PBEsol predicts that the (10-11) surface of CoNi [P-3m1] (4.1 Å film) has a DOS within ~0.2 eV of E$_{F}$ of 1.508 states/eV per atom, a degree of spin polarisation around E$_{F}$ of -78.05 % and a highest spin magnetic moment among all atomic sites of 1.838 Bohr magnetons.
r²SCAN predicts that a slab cut parallel to the (100) plane of Cd$_{2}$Cu$_{9}$Ca (thickness ≈ 8 Å, Hg substituted for the outermost Cd) has a DOS within ~0.2 eV of E$_{F}$ of 0.367 states/eV per atom.
HISS gives Sn$_{2}$Rh [No. 140] a DOS within ~0.2 eV of E$_{F}$ of 0.306 states/eV per atom.
MS1 gives the (10$\bar{1}$0) surface of PdZrSi [No. 189] (22.8 Å thick film) a DOS within ~0.2 eV of E$_{F}$ of 0.488 states/eV per atom.
PBEsol predicts that the (100) surface of ScLa$_{2}$Te$_{2}$S$_{2}$ [No. 139] (7.2 Å thick film) has a DOS within ~0.2 eV of E$_{F}$ of 0.571 states/eV per atom.
r²SCAN predicts that the (110) surface of MnFe2Co [Pmm2] (7.9 Å film) has a DOS within ~0.2 eV of E$_{F}$ of 0.557 states/eV per atom, a degree of spin polarisation around E$_{F}$ of -41.50 % and a highest spin magnetic moment among all atomic sites of 3.936 Bohr magnetons.
r2SCAN+D3(BJ) predicts that RuMoV [No. 129] has a DOS within ~0.2 eV of E$_{F}$ of 0.659 states/eV per atom.
PBEsol predicts that CoAl3 [P-3m1] has a DOS within ~0.2 eV of E$_{F}$ of 0.592 states/eV per atom, an average band velocity magnitude at E$_{F}$ of 4.058 10⁵ m/s, a degree of spin polarisation around E$_{F}$ of -16.33 %, a Hill-averaged shear modulus G$_{H}$ of 43.31 GPa, an aggregate Young's modulus Y (VRH) of 115.0 GPa and a c$_{11}$ of 171.2 GPa.
r²SCAN predicts that the (110) surface of AlNi$_{2}$Mo [No. 123] (5.7 Å thick film) has a DOS within ~0.2 eV of E$_{F}$ of 0.764 states/eV per atom.
mBEEF predicts that a slab cut parallel to the (110) plane of In$_{2}$AuPd (slab thickness of about 12 Å) (remark: doubtful) has a DOS within ~0.2 eV of E$_{F}$ of 0.286 states/eV per atom.
LDA predicts that the (110) surface of NiRuY$_{2}$ [No. 123] (9.5 Å thick film) (remark: doubtful) has a DOS within ~0.2 eV of E$_{F}$ of 0.798 states/eV per atom.
HISS predicts that the (010) surface of AlCa$_{2}$Si [No. 38] (15.5 Å thick film) has a DOS within ~0.2 eV of E$_{F}$ of 0.292 states/eV per atom.
r²SCAN gives the (101) surface of L10 PtV (19.8 Å thick film) a DOS within ~0.2 eV of E$_{F}$ of 0.811 states/eV per atom.
HSE06 gives the (101) surface of Cu$_{2}$SiSe$_{4}$ [No. 121] (4.7 Å thick film) a DOS within ~0.2 eV of E$_{F}$ of 0.739 states/eV per atom.
HSE06 predicts that BaCa [P4/nmm] has a DOS within ~0.2 eV of E$_{F}$ of 0.755 states/eV per atom and an average band velocity magnitude at E$_{F}$ of 2.788 10⁵ m/s.
r2SCAN-L predicts that Ti5NiGa4 [P4/mmm] has a DOS within ~0.2 eV of E$_{F}$ of 0.791 states/eV per atom.
r2SCAN+D3(BJ) predicts that the (11$\bar{2}$0) surface of AlInSc [No. 187] (13.9 Å thick film) has a DOS within ~0.2 eV of E$_{F}$ of 0.459 states/eV per atom.
PBEsol predicts that NbMo$_{2}$TiC$_{4}$ [No. 12] has a DOS within ~0.2 eV of E$_{F}$ of 0.274 states/eV per atom, a Hill-averaged shear modulus G$_{H}$ of 215.4 GPa, an aggregate Young's modulus Y (VRH) of 529.6 GPa, a ν$_{VRH}$ of 0.229, a longitudinal sound velocity v$_{l}$ (polycrystalline) of 8.932 km/s and an isotropic aggregate V$_{S}$ of 5.293 km/s.
HSE06 gives ScGe [Pnma] a DOS within ~0.2 eV of E$_{F}$ of 0.343 states/eV per atom.
HSEsol gives a slab cut parallel to the (001) plane of IrTiSc (film thickness ~8 Å, plane indexed on the ordered lattice) a DOS within ~0.2 eV of E$_{F}$ of 0.643 states/eV per atom.
r²SCAN predicts that the (010) surface of RuTi$_{3}$ [No. 71] (8.9 Å thick film) has a DOS within ~0.2 eV of E$_{F}$ of 1.067 states/eV per atom.
mBEEF gives Zn$_{2}$Fe [No. 139] a DOS within ~0.2 eV of E$_{F}$ of 0.384 states/eV per atom, an average band velocity magnitude at E$_{F}$ of 6.304 10⁵ m/s, a degree of spin polarisation around E$_{F}$ of -33.05 % and a highest spin magnetic moment among all atomic sites of 2.779 Bohr magnetons.
BEEF-vdW gives the (100) surface of Nb2RhCo2 [P4/mbm] (6.7 Å film) (remark: doubtful) a DOS within ~0.2 eV of E$_{F}$ of 1.168 states/eV per atom.
MS-PBEl gives NiCa$_{6}$Sb$_{2}$ [No. 189] a DOS within ~0.2 eV of E$_{F}$ of 0.663 states/eV per atom.
r²SCAN predicts that the (110) surface of Nb2WMo8 [C2/m] (9.3 Å film) has a DOS within ~0.2 eV of E$_{F}$ of 0.805 states/eV per atom.
r2SCAN+SOC gives the (11$\bar{2}$0) surface of Al$_{2}$Y$_{4}$La [No. 166] (8.0 Å thick film) a DOS within ~0.2 eV of E$_{F}$ of 1.242 states/eV per atom.
r²SCAN gives the (110) surface of AlCuPtMn [No. 216] (4.2 Å thick film) (remark: doubtful) a DOS within ~0.2 eV of E$_{F}$ of 0.459 states/eV per atom and a degree of spin polarisation around E$_{F}$ of -21.33 %.
HSE06 predicts that the (0001) surface of Sc4Co2Cu [R-3m] (7.0 Å film) has a DOS within ~0.2 eV of E$_{F}$ of 0.756 states/eV per atom.
optPBE-vdW gives a slab cut parallel to the (101) plane of Au$_{3}$Zr$_{2}$Mg (~12 Å slab cut parallel to {301} of the tetragonal parent structure, with Ag occupying the outermost Au sites) a DOS within ~0.2 eV of E$_{F}$ of 0.773 states/eV per atom.
PBEsol gives the (110) surface of AlRu$_{4}$Nb$_{3}$ [No. 123] (4.3 Å thick film) a DOS within ~0.2 eV of E$_{F}$ of 0.850 states/eV per atom.
HISS predicts that the (100) surface of AlFe$_{5}$Mn$_{2}$ [No. 139] (3.9 Å thick film) has a DOS within ~0.2 eV of E$_{F}$ of 0.200 states/eV per atom, a degree of spin polarisation around E$_{F}$ of 29.68 % and a highest spin magnetic moment among all atomic sites of 3.735 Bohr magnetons.
r²SCAN predicts that a slab cut parallel to the (100) plane of AgPd$_{2}$Ti$_{2}$ (thickness ≈ 15 Å, indices referred to the ordered cell, Cu substituted for the outermost Pd) has a DOS within ~0.2 eV of E$_{F}$ of 0.831 states/eV per atom, a degree of spin polarisation around E$_{F}$ of 15.33 % and a highest spin magnetic moment among all atomic sites of 1.344 Bohr magnetons.